hybrid DFT (HSE06) gives RbTlO (space group C2/m) a calculated direct band gap of 2.60 eV. hybrid DFT (HSE06) predicts that ZnMn2Se3 (space group Imm2) has a calculated direct band gap of 2.94 eV. hybrid DFT (HSE06) gives Be3SeS2 (space group P3m1) a calculated direct band gap of 5.09 eV. r2SCAN+rVV10 gives MgMnTe2 (space group Imm2) a calculated direct band gap of 1.39 eV. hybrid DFT (HSE06) gives RbLiAg3Cl5 (space group P1) a calculated direct band gap of 3.30 eV, a theoretical density of 3.75 g/cc and a formation energy ΔE_cp relative to the most competing phases of 24 meV/atom. DFT (PBE) predicts that Bi2GeO5 (space group Cmc2_1) has a calculated direct band gap of 2.47 eV. When Bi2GeO5 (orthorhombic, Cmc21) is measured, the optical gap is 3.35 eV (powder, nanostructure, from absorption edge near 370 nm, nanosheet microflowers, UV-vis diffuse reflectance). hybrid DFT (HSE06) gives YBeO2F (space group Cmcm) a calculated direct band gap of 6.94 eV. hybrid DFT (HSE06) predicts that AgAsSe2 (space group R-3m) has a calculated direct band gap of 1.23 eV. When AgAsSe2 (rocksalt (B1), Fm-3m) is measured, the band gap is 0.9 eV. hybrid DFT (HSE06) gives BaCaN2H2 (space group I4/mcm) a calculated direct band gap of 3.00 eV and a theoretical density of 4.21 g/cc. DFT (PBE) predicts that IrSnBi3Br2 (space group C2/m) has a calculated direct band gap of 0.73 eV. hybrid DFT (HSE06) predicts that CsRbPaF7 (space group Cmme) has a calculated direct band gap of 6.57 eV. hybrid DFT (HSE06) gives MgHSI (space group P6_3mc) a calculated direct band gap of 4.41 eV. hybrid DFT (HSE06) predicts that Cs2LiVO4 (space group Cmc2_1) has a calculated direct band gap of 5.70 eV. hybrid DFT (HSE06) gives Cs2NiI6 (space group P63mc) a calculated direct band gap of 0.87 eV. r2SCAN+U predicts that LiFe2F5 (space group Fddd) has a calculated direct band gap of 2.88 eV. hybrid DFT (HSE06) gives LiAgAs2S4 (space group P1) a calculated direct band gap of 2.19 eV. DFT (r2SCAN) gives sanguite (KCuCl3) (space group P21/c) a calculated direct band gap of 1.32 eV. hybrid DFT (HSE06) predicts that KCN (potassium cyanide) (space group R3m) has a calculated direct band gap of 7.45 eV. hybrid DFT (HSE06) predicts that SrCaSi2N4 (space group P2_1) has a calculated direct band gap of 4.79 eV. hybrid DFT (HSE06) predicts that K2IF2 (space group I4/mmm) has a calculated direct band gap of 2.13 eV. hybrid DFT (HSE06) gives delta-aluminum oxide hydroxide (space group Pmn2_1) a calculated direct band gap of 7.86 eV. hybrid DFT (HSE06) predicts that N2S5O6 (space group P1) has a calculated direct band gap of 2.99 eV. r2SCAN+U gives RbFe2F6 (space group Imma) a calculated direct band gap of 0.80 eV. hybrid DFT (HSE06) gives Rb2Hg3S4 (space group Ibam) a calculated direct band gap of 2.78 eV. r2SCAN+U+rVV10 predicts that MnICl (space group Pmn21) has a calculated direct band gap of 2.81 eV. hybrid DFT (HSE06) predicts that BaAl2Te4 (space group P4/nbm) has a calculated direct band gap of 2.33 eV. r2SCAN+U predicts that Fe8Si3O16 (space group Cm) has a calculated direct band gap of 0.37 eV. HSEsol gives half-Heusler NaMgP (space group F-43m) a calculated direct band gap of 2.37 eV, a theoretical density of 2.09 g/cc and a formation energy ΔE_cp relative to the most competing phases of 96 meV/atom. hybrid DFT (HSE06) gives ordered Ba0.25Ca0.75O (space group I4/mmm) a calculated direct band gap of 3.94 eV, a theoretical density of 4.20 g/cc and a formation energy ΔE_cp relative to the most competing phases of 132 meV/atom. r2SCAN+D4 predicts that PCl6 (space group P-1) has a calculated direct band gap of 2.65 eV. HSEsol gives Ba3GeCl2 (space group Pnma) a calculated direct band gap of 0.44 eV, a theoretical density of 4.27 g/cc and a formation energy ΔE_cp relative to the most competing phases of 60 meV/atom. r2SCAN+U predicts that Li3Fe2O5 (space group C2/m) has a calculated direct band gap of 0.67 eV.